Simulation summary

sinoite (disilicon dinitride oxide), Fe substitutional on Si, charge 0, spin 2, about C1 symmetry, nucleus: N with 2 Si at 1.73 Å and 1 Fe at 1.81 Å, 1.81 Å from the atom with the most spin | DD-PBE0 on HSE06 geometries (remark: the sign means little, as η is near 1) | ¹⁴N quadrupole coupling constant e²qQ/h: 2.42 MHz
wurtzite aluminum nitride (P63mc, #186), antisite N on the Al sublattice, charge -2, spin 1, about Cs symmetry, nucleus: N with 1 N at 1.33 Å and 3 Al at 1.92 to 1.93 Å, 1.33 Å from the atom with the most spin | r²SCAN on HSE06 geometries | ¹⁴N quadrupole coupling constant e²qQ/h: 2.17 MHz | ∫(ρ↑ − ρ↓) dV over the atom's Voronoi cell: 0.300 electrons
β-silicon nitride, C substitutional on Si paired with a missing N atom, charge 0, spin 1/2, on the N site with 3 Si at a mean 1.73 Å, about Cs symmetry, nucleus: N with 1 C at 1.45 Å and 2 Si at 1.76 Å, 1.45 Å from the atom with the most spin | DD-PBE0 on HSE06 geometries (remark: the sign means little, as η is near 1) | ¹⁴N quadrupole coupling constant e²qQ/h: -3.22 MHz
cubic boron nitride, O substitutional on N, charge 0, spin 1/2, about Td symmetry, nucleus: N with 4 B at 1.56 Å, 2.92 Å from the atom with the most spin, mean of 24 alike | r²SCAN on HSE06 geometries (remark: this charge is never the stable one; may not be the lowest state of this charge; not fully relaxed; the cell is far too small for this state) | ¹⁴N quadrupole coupling constant e²qQ/h: 0.05 MHz | ∫(ρ↑ − ρ↓) dV over the atom's Voronoi cell: 0.002 electrons